hydroxyl-covered monoclinic HfO₂(1̄11) with OH densities of 2.3 nm⁻² (terminal) and 2.3 nm⁻² (bridging), surface O atom (bonded to 3 Hf, and to Si of the adsorbate; 0.9 Å below the adsorbate-free surface's top heavy atom) beside reacted Si2Cl6 (split into Cl5Si2 (on Hf and O) and Cl (on Hf)), 0.76 nm⁻² coverage; r2SCAN+rVV10 (remark: other products may be lower); minimum bond distance r_min(O–Hf): 2.21 Å; longest O–Hf bond length: 2.51 Å; O(surface)-Si(adsorbate) bond distance: 1.79 Å